DFT results

| Compound | System | Functional | Remark | Mean effective coordination number of Lu | Mean bond length of Lu [Å] | Mean Bader charge of Lu [e] | Shortest distance from Lu to Lu [Å] | Shortest distance from Lu to O vacancy [Å] | Mean change in the bond vectors far from the dopants [Å] |
|---|---|---|---|---|---|---|---|---|---|
| unsupported 6-cation-layer (001) slab cleaved from ferroelectric o-HfO2 (Pca21) | polar c axis, 1×2 supercell, 2 OH⁻ adsorbed on the positive surface and as many H⁺ on the negative, 2 Lu substituting for Hf and 1 O vacancy, all per 52 Å² cell, dopants in the central layers | r2SCAN+rVV10 | not checked against measurements | 5.8 | 2.190 | 2.11 | 3.36 | 2.00 | 0.14 |